{"formula": "ReTiS₄", "case": "2D form", "xc": "GGA-PBE", "work function [eV]": 5.79}
{"formula": "PbTiPBr", "case": "2D form", "xc": "DFT-LDA", "remark": "doubtful", "work function [eV]": 4.25}
{"formula": "AgF₂", "case": "2D form", "xc": "PBE+U", "work function [eV]": 6.98}
{"formula": "SnTiS₂Se₂", "case": "2D form", "xc": "HSE", "remark": "doubtful: this k-mesh is coarse for a metal", "work function [eV]": 6.00}
{"formula": "CdSiSeTe₂", "case": "2D form, uniaxial strain of -1% in the sheet plane, transverse to the shortest primitive vector", "xc": "GGA-PBE", "remark": "doubtful", "work function [eV]": 4.65}
{"formula": "VCl₃", "case": "2D form, under an in-plane biaxial strain of +1.2%", "xc": "DFT-LDA", "work function [eV]": 5.98}
{"formula": "SnSSe", "case": "2D form, cell parameters taken from WSSe", "xc": "DFT-LDA", "remark": "doubtful", "work function [eV]": 5.55}
{"formula": "Ti₃Se₄Te₂", "case": "2D form", "xc": "DFT-LDA", "remark": "doubtful", "work function [eV]": 5.66}
{"formula": "Ti₂Te₃S", "case": "2D form, under an in-plane biaxial strain of -3%", "xc": "GGA-PBE", "remark": "doubtful", "work function [eV]": 4.81}
{"formula": "HfSnSSe3", "case": "sheet, on the lattice of HfTiSSe3", "xc": "r²SCAN", "remark": "doubtful", "work function [eV]": 5.74}
{"formula": "WTaTe₄", "case": "2D form", "xc": "GGA-PBE", "work function [eV]": 4.90}
{"formula": "SnNiBr4", "case": "sheet, on the lattice of CoNiBr4", "xc": "vdW-DF-cx", "work function [eV]": 5.40}
{"formula": "GeBi₂S₂Te₂", "case": "2D form", "xc": "PBE+SOC", "remark": "doubtful", "work function [eV]": 5.36}
{"formula": "ZrTiS2Se2", "case": "sheet, +0.5% uniaxial strain in its plane, at right angles to a shortest lattice vector", "xc": "PBE+rVV10L", "work function [eV]": 5.47}
{"formula": "SbVTe₄", "case": "2D form", "xc": "HSE", "remark": "doubtful: this k-mesh is coarse for a metal", "work function [eV]": 5.27}
{"formula": "CuCl₂", "case": "2D form, under an in-plane biaxial strain of +1%", "xc": "GGA-PBEsol", "remark": "doubtful", "work function [eV]": 6.44}
{"formula": "NbHfS₄", "case": "2D form", "xc": "WC", "work function [eV]": 5.52}
{"formula": "SnZrTe₄", "case": "2D form, under an in-plane biaxial strain of -1%", "xc": "GGA-PBE", "work function [eV]": 5.21}
{"formula": "SnNbS₄", "case": "2D form, uniaxial strain of -0.75% in the sheet plane, transverse to the shortest primitive vector", "xc": "DFT-LDA", "work function [eV]": 5.84}
{"formula": "Fe₂S₂Se", "case": "2D form", "xc": "GGA-PBEsol", "remark": "not the ground state", "work function [eV]": 5.14}
{"formula": "TaS₂", "case": "2D form, under an in-plane biaxial strain of +1.5%", "xc": "GGA-PBEsol", "work function [eV]": 5.99}
{"formula": "ReSSe", "case": "2D form", "xc": "GGA-PBE", "remark": "doubtful", "work function [eV]": 4.22}
{"formula": "Pb₃ZrS₈", "case": "2D form, cell parameters taken from ZrSn₃S₈", "xc": "GGA-PBE", "remark": "doubtful", "work function [eV]": 6.44}
{"formula": "ZrWNbS₆", "case": "2D form", "xc": "GGA-PBE", "work function [eV]": 5.97}
{"formula": "HgSiCSe", "case": "2D form, under an in-plane biaxial strain of +6%", "xc": "PBEsol+SOC", "remark": "doubtful", "work function [eV]": 4.64}
{"formula": "TaWS4", "case": "sheet", "xc": "optB88-vdW", "work function [eV]": 5.97}
{"formula": "Mo₂ZrS₆", "case": "2D form, cell parameters taken from ZrSn₂S₆", "xc": "vdW-DF-cx", "work function [eV]": 6.10}
{"formula": "TaCrSe₄", "case": "2D form, uniaxial ε = -0.8% along the shortest lattice translation", "xc": "GGA-PBEsol", "work function [eV]": 5.03}
{"formula": "ReSTe", "case": "2D form", "xc": "GGA-PBE", "remark": "doubtful", "work function [eV]": 3.81}
{"formula": "MoReTe4", "case": "sheet, +2.4% uniaxial strain along a shortest lattice vector", "xc": "r²SCAN", "work function [eV]": 4.44}
{"formula": "MoWTe₄", "case": "2D form, under an in-plane biaxial strain of +1%", "xc": "PBEsol+SOC", "work function [eV]": 4.51}
{"formula": "InSbSe₂Te", "case": "2D form", "xc": "HSE", "work function [eV]": 5.64}